Compound, Symmetry, System, Theory, E_surf [J m⁻²]
Al2AsSb, P3m1, "(11-20) surface, 4.2 Å film", HSE, 0.51